Calculations on InMe3 adsorbed on AlN(10-10), with one OH on each top Al and one H on each top N (1.08 intact molecules per nm²) with r2SCAN+rVV10 (remark: the surface is metastable, as it has a lower form) yield a shortest In-O bond length between adsorbate and surface of 2.33 angstrom and a largest-magnitude change in In-C bond length on adsorption (signed) of 0.037 angstrom.

With r2SCAN+rVV10, we obtain for InMe3 adsorbed on α-cristobalite SiO2(101) with 4.9 OCH3 per nm² (coverage 0.61 per nm², intact) (remark: at best metastable, as a reacted form is lower in r2SCAN+rVV10) a shortest In-O bond length between adsorbate and surface of 2.44 angstrom and a largest-magnitude change in In-C bond length on adsorption (signed) of 0.019 angstrom.